First-principles data

Q: What does rev-vdW-DF2 give for one platinum atom incorporated in MnP-type RhSi at the rhodium lattice site 0.5 Å below the (011) surface terminated by silicon (axes b < a < c) (remark: this method missed its lab check on pure metals)?
A: The formation energy of substitutional Pt on the Rh site (referenced to the elemental solids) is -0.08 eV and the E_segr from a like site at 3.3 Å depth to this site (negative if exothermic) is -0.20 eV.

Q: What does rev-vdW-DF2 give for P substituting for one Pd atom at a depth of 3.9 Å in Pd(100) (remark: this method missed its lab check on pure metals)?
A: The substitution energy of P for Pd (P referenced to gas-phase PH3 minus 3/2 H2, Pd to solid Pd) is -1.30 eV.

Q: What does rev-vdW-DF2 give for Cl in place of one Si atom 0.4 Å below the Si-terminated TaSi2(10-12) surface (Cl relaxes off the site) (remark: this method missed its lab check on pure metals)?
A: The incorporation energy of Cl in place of Si (Cl supplied by gaseous HCl minus ½ H2, displaced atom going to crystalline Si) is -1.09 eV and the E_segr from a like site at 4.2 Å depth to this site (negative if exothermic) is -4.20 eV.

Q: What does r²SCAN+rVV10 on rescaled rev-vdW-DF2 geometries give for the Si-terminated NiSi2(111) slab with one Cl atom substituted for Si in its uppermost atomic plane (Cl relaxes off the site) (remark: the same calculation in rev-vdW-DF2 missed its lab check on pure metals; metastable, as the impurity lies lower away from the site)?
A: The incorporation energy of Cl in place of Si (Cl supplied by gaseous HCl minus ½ H2, displaced atom going to crystalline Si) is 0.36 eV and the E_segr from a like site at 4.6 Å depth to this site (negative if exothermic) is -3.13 eV.